Computed values

compound  system  theory  remark  core-level Ta 4f7/2 binding energy (from the Fermi level, calibrated to one measured line) [eV]
uncovered, distorted (100) face of TaN in its cubic phase  surface Ta atom (bonded to H and 5 N; 0.5 Å below the adsorbate-free surface's top heavy atom) beside reacted AsH3 (split into AsH2 (on Ta) and H (on Ta)), coverage 0.65 per nm²  r²SCAN ΔSCF on r²SCAN+rVV10 geometries  its lab check passed, but had no case like this; the thin slab distorts; the surface is metastable, as it has a lower form; the slab is probably too thin, so it may be 0.4 eV off; its calibration, in a metal, may not carry over; other products may be lower  23.86